Within DFT-r2SCAN, Sr2Mg5Zn3 (Cmc21) is found to have a states at the Fermi level of 0.59 per eV per atom.
MnScB₄ (No. 191) was studied in DFT-r2SCAN, where its states at the Fermi level equals 0.27 per eV per atom.
Within r2SCAN+rVV10, TaCr₂S₆ (No. 12) is found to have a states at the Fermi level of 0.30 per eV per atom.
Within DFT-r2SCAN, Sr2Pd6SnAs (R-3m) is found to have a states at the Fermi level of 0.42 per eV per atom.